Computed values

orthorhombic Ca2Si3 (#63) by r2SCAN meta-GGA → square root of the Fermi-surface average of v_F² 5.11 10⁵ m/s, unscreened plasma frequency along a 2.46 eV, intraband plasma frequency for b-axis polarisation 1.97 eV, unscreened plasma frequency along c 5.38 eV
tetragonal Sc5BS4 (#87) by r2SCAN meta-GGA → square root of the Fermi-surface average of v_F² 6.10 10⁵ m/s, unscreened plasma frequency along a 3.90 eV, intraband plasma frequency for b-axis polarisation 3.90 eV, unscreened plasma frequency along c 4.49 eV
orthorhombic Ca2HgTl (#38) by r2SCAN meta-GGA → square root of the Fermi-surface average of v_F² 5.56 10⁵ m/s, unscreened plasma frequency along a 2.87 eV, intraband plasma frequency for b-axis polarisation 5.25 eV, unscreened plasma frequency along c 1.93 eV
rhombohedral Ni4Ga3Si (#146) by r2SCAN meta-GGA → square root of the Fermi-surface average of v_F² 5.81 10⁵ m/s, unscreened plasma frequency along a 4.15 eV, intraband plasma frequency for b-axis polarisation 4.15 eV, unscreened plasma frequency along c 4.29 eV
rhombohedral Sr4Se3 (#166) by r2SCAN meta-GGA → square root of the Fermi-surface average of v_F² 2.77 10⁵ m/s, unscreened plasma frequency along a 1.23 eV, intraband plasma frequency for b-axis polarisation 1.23 eV, unscreened plasma frequency along c 0.50 eV
cubic HgO (#221) by r2SCAN meta-GGA → square root of the Fermi-surface average of v_F² 2.74 10⁵ m/s, unscreened plasma frequency along a 2.14 eV, intraband plasma frequency for b-axis polarisation 2.14 eV, unscreened plasma frequency along c 2.14 eV
monoclinic Zr2NiGa3 (#8) by r2SCAN meta-GGA → square root of the Fermi-surface average of v_F² 3.90 10⁵ m/s, unscreened plasma frequency along a 3.27 eV, intraband plasma frequency for b-axis polarisation 2.99 eV, unscreened plasma frequency along c 2.98 eV
cubic VMo3 (#225) by r2SCAN meta-GGA → square root of the Fermi-surface average of v_F² 7.89 10⁵ m/s, unscreened plasma frequency along a 7.31 eV, intraband plasma frequency for b-axis polarisation 7.31 eV, unscreened plasma frequency along c 7.31 eV